{"formula": "SiF3-N(SiH3)2 + 2 HF reaction in water (Si–N cleavage, silicon nitride cluster model)", "case": "associative route in 1 M pre-associated etchant with 3 extra explicit solvent waters", "xc": "LC-ωPBE-D3(BJ)/SMD//B3LYP-D4", "remark": "this method missed its lab check", "Gibbs free energy of the third intermediate (adduct) relative to the separated reactants at 25 °C [kJ/mol]": -22.5, "Gibbs energy of the fourth transition state relative to the separated reactants (Si-N breaks and 2 H transfers, 25 °C) [kJ/mol]": 5.3, "ΔG of the product complex vs. separated reactants (25 °C) [kJ/mol]": -52.6}
{"formula": "Zr-doped anatase TiO2 (4 Zr replacing Ti per 8 f.u.)", "case": "one special quasirandom structure, stress-free, space group P21, axes of the ideal anatase cell ordered a ≤ b", "xc": "PBEsol", "remark": "the same calculation in r2SCAN+rVV10 missed its lab check; functionals disagree on how polar it is; the cell is polar, so this may be a frozen ferroelectric's response", "wavenumber of the soft transverse optical phonon polarised along a [cm^-1]": 102, "soft phonon frequency for polarization along b [cm^-1]": 102, "frequency of the soft mode polarized along c [cm^-1]": 102, "proportion of the ionic dielectric response along a arising from the soft phonon": 0.15, "soft-mode fraction of the ionic dielectric constant along b": 0.15, "c-axis soft-mode contribution normalized to the c-axis ionic dielectric constant": 0.14}
{"formula": "AlN", "sg": "P63mc", "case": "interstitial Li at the I1 stacking fault on (0001), charge +1", "xc": "r2SCAN", "lithium Bader net charge at the most energetically favourable site within the fault [e]": 0.82, "nearest-neighbor distance of Li at the most stable fault site [angstrom]": 1.841, "net atomic charge of Li from Bader analysis, far from the fault [e]": 0.84, "dNN(Li) far from the fault [angstrom]": 1.919}
{"formula": "[TiCl6]²⁻ anion in water", "case": "octahedrally coordinated, singlet spin state", "xc": "B3LYP-D4/C-PCM with 12 explicit outer waters", "d_avg(Ti–Cl) [angstrom]": 2.369, "hydrogen-bond number NHB (donor: solute, acceptor: outer waters)": 0.00, "number of H-bonds accepted from outer-shell waters": 5}